DFT results

Calculations on Cd3Zn2S3Te2 in I-4m2, no. 119 with PET-OMat-S+D3(BJ) (machine-learned potential) yield a formation energy of -0.55 eV/atom.
With r²SCAN, we obtain for the DyCu2Si2(100) surface in I4/mmm, no. 139 (thickness t = 3.9 Å) (remark: doubtful: the cell isn't fully relaxed) a calculated band gap of 0.00 eV.
With r2SCAN+D3(BJ), we obtain for Ni10Si2Se3S in Amm2, no. 38 a mean distance from S to its 4 nearest neighbours of 2.185 Å.
With PBEsol+U, we obtain for double perovskite Sc2MnNiO6 (remark: not the ground state) a net magnetic moment of 0.50 μB/atom.